DFT results

B2GP-PLYP-D3(BJ)//ωB97X-D3(BJ) run on gaseous SH(OiPr), name: hydrido(isopropoxo)sulfur (remark: not checked against measurements) finished: IP_vert = 9.23 eV, AEA = 0.31 eV, anion VDE = 2.52 eV
PBE0-D3(BJ)//ωB97X-D3(BJ) run on gaseous SnMe3(CF3), name: trimethyl(trifluoromethyl)tin (remark: not checked against measurements) finished: IP_vert = 9.99 eV, adiabatic ionization energy = 8.83 eV